DFT results

zinc indium gallium oxide (ZnInGaO₄) (R3m, No. 160), substitutional Ba impurity at the In site, ordered cell, q = -1, no phonon-electron scattering, n_def = 1e20 cm⁻³, isotropic average
functional: PBEsol (partly with r2SCAN force constants) + T-matrix and Boltzmann transport
remark: the same calculation in r2SCAN missed its lab check on dopants that give free carriers; the defect's scattering is probably a little low; the real, disordered material conducts heat much less well; probably a little high, from the phonon mesh
relative lowering of the 300 K lattice thermal conductivity: 20 %
thermal resistivity increment ΔW (300 K): 11 m K/kW